According to HSE06 hybrid DFT, cubic Fe5O8Zn (F-43m, no. 216) has a HSE06 band gap of 0.64 eV. According to HSE06 hybrid DFT, orthorhombic LiO6V3 (Pnnm, no. 58) has a HSE06 band gap of 0.35 eV. According to HSE06 hybrid DFT, cubic Br6Cs2GaIn (Fm-3m, no. 225) has a HSE06 band gap of 1.02 eV. According to HSE06 hybrid DFT, triclinic Fe4O17Rb13 (P-1, no. 2) has a HSE06 band gap of 1.89 eV. At the HSE06 hybrid DFT level, Fe5O6 (C2/m) shows a HSE06 band gap of 1.62 eV. At the HSE06 hybrid DFT level, trigonal Ag3F10Zr (P-3m1, no. 164) shows a HSE06 band gap of 1.92 eV. According to HSE06 hybrid DFT, orthorhombic OV (Pmmn, no. 59) has a HSE06 band gap of 3.16 eV. According to HSE06 hybrid DFT, orthorhombic CaMn2O6Pt (Cmmm, no. 65) has a HSE06 band gap of 0.00 eV.